First-principles data

vdW-DF-C09 predicts that YZrTiNi9 [R3m, No. 160] (+2% biaxial strain parallel to (0001)) has an electronic DOS in a window of about ±0.4 eV centered on the Fermi energy of 1.118 states/eV per atom.

optB88-vdW predicts that NiIr2Se4 [C2/m, No. 12] has an electronic DOS in a window of about ±0.2 eV centered on the Fermi energy of 0.772 states/eV per atom.

N12-SX predicts that AuS [P21/c] has a calculated direct band gap of 1.276 eV.

SCAN predicts that PtPdSi2 [P21/m, No. 11] (remark: doubtful: it includes the strain energy of another functional's geometry) has a formation energy of -0.7 eV per atom.

rMS-RPBEl gives HfZrNb2Ga2 [P4/mmm] an electronic DOS in a window of about ±0.4 eV centered on the Fermi energy of 0.758 states/eV per atom.

r2SCAN meta-GGA predicts that Zr2Mo2C3 [R-3m, No. 166] has a lattice parameter along the a axis of 3.181 Å, a unit-cell edge length c of 31.17 Å, a calculated density of 7.483 g cm⁻³ and an average distance from each atom to its closest neighbor of 2.202 Å.

SevenNet-0 (machine-learned potential) predicts that Co5NiCu4 [P3m1, No. 156] has a B_0 of 167 GPa.

r2SCAN+D4 predicts that HgO [P3221, No. 154] has an average electron effective mass of 1.71 mₑ.